When orthorhombic Ti2Ni3 in Cmcm, no. 63 is calculated with r2SCAN meta-GGA, the unit-cell parameter a is 13.25 Å, the lattice parameter b is 4.432 Å, the c-axis lattice parameter is 4.295 Å, the crystal density is 7.158 g cm⁻³, the ⟨dNN⟩ is 2.442 Å and the minimum distance between any two atoms is 2.416 Å. When orthorhombic CuGe2P3 in Imm2, no. 44 is calculated with r2SCAN meta-GGA, the unit-cell parameter a is 3.784 Å, the lattice parameter b is 11.31 Å and the c-axis lattice parameter is 5.366 Å. We ran r2SCAN meta-GGA on Sn substituting for Al (3-fold site) in Ba2Al in P-62m (11.1% Sn) and found that its unit-cell parameter a is 9.012 Å, its c-axis lattice parameter is 5.611 Å, its average bond length at the dopant site (3 nearest neighbors) is 3.480 Å and its atomic volume change ΔΩ/Ω0 is 0.109 %. We ran r2SCAN meta-GGA on yttrium replacing calcium in rhombohedral CaNiO3 in R-3c, no. 167 (1 out of 8) and found that its unit-cell parameter a is 5.300 Å, its c-axis lattice parameter is 12.40 Å, its average bond length at the dopant site (3 nearest neighbors) is 2.261 Å and its atomic volume change ΔΩ/Ω0 is 0.172 %. When sulfur replacing phosphorus (next to 3 Pd) in hexagonal La2PtPdP2 in P-6m2, no. 187 (1 out of 8) is calculated with r2SCAN meta-GGA, the unit-cell parameter a is 4.242 Å, the c-axis lattice parameter is 8.153 Å, the average bond length at the dopant site (3 nearest neighbors) is 2.511 Å and the atomic volume change ΔΩ/Ω0 is -0.021 %. We ran r2SCAN+D3(BJ) on Pb substituting for Sn (next to 3 S and 3 Se) in NbSn4S8Se2 in P-3m1 (1 in 16) and found that its unit-cell parameter a is 3.647 Å, its c-axis lattice parameter is 29.92 Å, its average bond length at the dopant site (6 nearest neighbors) is 2.695 Å and its atomic volume change ΔΩ/Ω0 is 0.380 %. We ran HSE06 hybrid DFT on tetragonal Ag2TeI4 in I4/m, no. 87 and found that its unit-cell parameter a is 8.286 Å and its c-axis lattice parameter is 7.877 Å. When mercury replacing gold in monoclinic Y6AuAg5 in P2/m, no. 10 (1 out of 4) is calculated with r2SCAN meta-GGA, the unit-cell parameter a is 5.124 Å, the lattice parameter b is 7.234 Å, the c-axis lattice parameter is 8.097 Å, the average bond length at the dopant site (8 nearest neighbors) is 3.168 Å and the atomic volume change ΔΩ/Ω0 is 0.446 %. We ran HSE06 hybrid DFT on titanium replacing germanium in CaIrO3-type MgGeO3 (1 out of 6) and found that its unit-cell parameter a is 2.814 Å, its lattice parameter b is 9.353 Å, its c-axis lattice parameter is 6.968 Å, its average bond length at the dopant site (6 nearest neighbors) is 1.950 Å and its atomic volume change ΔΩ/Ω0 is 1.093 %. When tin replacing germanium in monoclinic Sr2GeO4 in P2_1/c, no. 14 (1 out of 4) is calculated with HSE06 hybrid DFT, the unit-cell parameter a is 5.925 Å, the lattice parameter b is 7.264 Å, the c-axis lattice parameter is 11.22 Å, the average bond length at the dopant site (4 nearest neighbors) is 1.943 Å and the atomic volume change ΔΩ/Ω0 is 2.669 %. When scandium replacing molybdenum in orthorhombic TaWMo2Se8 in Imm2, no. 44 (1 out of 4) is calculated with r2SCAN+D3(BJ), the unit-cell parameter a is 3.391 Å, the lattice parameter b is 25.70 Å, the c-axis lattice parameter is 5.880 Å, the average bond length at the dopant site (6 nearest neighbors) is 2.621 Å and the atomic volume change ΔΩ/Ω0 is 2.507 %. When orthorhombic Ba4Zn3Ge in Pmm2, no. 25 is calculated with r2SCAN meta-GGA, the unit-cell parameter a is 4.592 Å, the lattice parameter b is 5.225 Å and the c-axis lattice parameter is 11.43 Å. When tetragonal Zr5Zn in P4/mmm, no. 123 is calculated with r2SCAN meta-GGA, the unit-cell parameter a is 3.237 Å and the c-axis lattice parameter is 12.49 Å. When Zn substituting for Ga (site 1 of 3) in Ga3Al3AsSb5 in Pm (1 in 6) is calculated with r2SCAN meta-GGA, the unit-cell parameter a is 7.479 Å, the lattice parameter b is 4.243 Å, the c-axis lattice parameter is 10.56 Å, the average bond length at the dopant site (4 nearest neighbors) is 2.601 Å and the atomic volume change ΔΩ/Ω0 is -0.414 %. When monoclinic HfPt7 in C2/m, no. 12 is calculated with r2SCAN meta-GGA, the unit-cell parameter a is 5.614 Å, the lattice parameter b is 5.614 Å and the c-axis lattice parameter is 8.462 Å. We ran r2SCAN meta-GGA on Ga9Al6P3As10Te2 in P1 (far pair) and found that its unit-cell parameter a is 7.001 Å, its lattice parameter b is 9.868 Å, its c-axis lattice parameter is 10.73 Å and its d_min(Te–Te) is 5.795 Å. We ran r2SCAN meta-GGA on trigonal Zr3FeAl3Si2 in P31m, no. 157 and found that its unit-cell parameter a is 6.597 Å and its c-axis lattice parameter is 3.930 Å. We ran r2SCAN meta-GGA on orthorhombic Cd2Hg2STe3 in Pmm2, no. 25 and found that its unit-cell parameter a is 4.545 Å, its lattice parameter b is 4.548 Å and its c-axis lattice parameter is 12.67 Å. We ran r2SCAN meta-GGA on selenium replacing tellurium (4-fold site) in monoclinic AuAgTe4 in P2/c, no. 13 (12.5% Se doping) and found that its unit-cell parameter a is 8.938 Å, its lattice parameter b is 4.580 Å, its c-axis lattice parameter is 10.11 Å, its average bond length at the dopant site (4 nearest neighbors) is 2.848 Å and its atomic volume change ΔΩ/Ω0 is -2.377 %. When titanium replacing zirconium in orthorhombic ZrCoSi in Pnma, no. 62 (1 out of 8) is calculated with r2SCAN meta-GGA, the unit-cell parameter a is 6.418 Å, the lattice parameter b is 3.828 Å, the c-axis lattice parameter is 7.040 Å, the average bond length at the dopant site (16 nearest neighbors) is 2.949 Å and the atomic volume change ΔΩ/Ω0 is -1.494 %. When orthorhombic K2TiAs2 in Ibam, no. 72 is calculated with r2SCAN meta-GGA, the unit-cell parameter a is 7.216 Å, the lattice parameter b is 13.37 Å and the c-axis lattice parameter is 6.512 Å. When antimony replacing tin in tetragonal SnGe9Si2 in P-4m2, no. 115 (1 out of 4) is calculated with r2SCAN meta-GGA, the unit-cell parameter a is 4.050 Å, the c-axis lattice parameter is 17.09 Å, the average bond length at the dopant site (4 nearest neighbors) is 2.643 Å and the atomic volume change ΔΩ/Ω0 is 0.574 %. We ran HSE06+D3 on monoclinic Ga2Te5 in C2/m, no. 12 and found that its unit-cell parameter a is 13.58 Å, its lattice parameter b is 4.151 Å, its c-axis lattice parameter is 10.06 Å, its crystal density is 5.664 g cm⁻³, its ⟨dNN⟩ is 2.658 Å and its lattice parameter β (conventional cell) is 126.5 °. Experimentally, Ga2Te5 (tetragonal, I4/m) has a density of 5.85 g/cm³ (single crystal, directly measured density). When cubic Ni4AgIn in F-43m, no. 216 is calculated with r2SCAN meta-GGA (remark: not the ground state; doubtful), the unit-cell parameter a is 6.785 Å.